r2SCAN gives pyrite-type PtP₂ (Pa3̄, no. 205) (treated as non-magnetic) an enthalpy of formation of -0.8 eV/atom.

r²SCAN+rVV10 gives Hf(CN2)2 (Pbcn) an enthalpy of formation of -0.6 eV/atom.

PBEsol gives Ba₂La₂Ga₉Al₃Th₂N₁₈ (P1, no. 1) an enthalpy of formation of -0.9 eV/atom.

r²SCAN+rVV10 gives SnGeSe₂ (R3m, no. 160) an enthalpy of formation of -0.3 eV/atom.

r2SCAN gives Ca₃FeN₃ (P6₃/m, no. 176) an enthalpy of formation of -0.9 eV/atom.

r2SCAN predicts that Sc₄Si₃ (I4̄3d, no. 220) has an enthalpy of formation of -0.8 eV/atom.

r2SCAN gives CoGe (Pnma, no. 62) an enthalpy of formation of -0.1 eV/atom.

r2SCAN predicts that Ca₅P₈ (C2/m, no. 12) has an enthalpy of formation of -1.1 eV/atom.

MS2 predicts that MgMn₄Be₁₀As₁₀ (C2/m, no. 12) has an enthalpy of formation of -0.2 eV/atom.

r2SCAN predicts that Sc₂Ir₂GeSi (Pmc2₁, no. 26) has an enthalpy of formation of -1.1 eV/atom.

r2SCAN gives Ca₃Zr₂Ta₂O₁₂ (P1̄, no. 2) an enthalpy of formation of -3.4 eV/atom.

r2SCAN predicts that Dy2Ni3P3O (P4/nmm) has an enthalpy of formation of -1.6 eV/atom.